Compound	System	Functional	Remark	Result
H12Si108 model of a-Si:H with 10% H	reaction Si-Si + CH3OH → Si-OCH3 + H-Si of one molecule with one Si-Si bond, at one 2.45 Å bond picked for a low transition state, with the attacked Si bonded to 1 H and 3 Si, and the leaving Si to 4 Si at angles of 109°, 119° and 122° to the bond, at the transition state	r2SCAN+rVV10	a learned potential made the glass	imaginary frequency (rest of the glass fixed) 496 cm-1; r(Si_attacked···Si_leaving) 3.22 Å; Si–O_mol distance at the attacked Si 1.76 Å; distance d(O–H) between the molecule's O and the H being transferred 1.10 Å; internuclear distance r from the migrating H to the leaving-group Si 2.15 Å
organosilicate glass (SiCOH) with CH2 as a quarter of its bridges (modelled as Si32C16O48H32)	reaction Si-O + H2S → Si-SH + H-O of one molecule with one Si-O bond, at one 1.62 Å bond picked as typical, with the attacked Si bonded to 3 O and 1 C, and the leaving O to 2 Si at an angle of 133° to the bond, at the transition state	r2SCAN+rVV10	the glass is a bond-switching model; the attacked bond doesn't fully break	imaginary frequency (rest of the glass fixed) 180 cm-1; distance between the attacked Si and the leaving O 1.91 Å; Si–S_mol distance at the attacked Si 2.48 Å; distance d(S–H) between the molecule's S and the H being transferred 2.42 Å; internuclear distance r from the migrating H to the leaving-group O 0.98 Å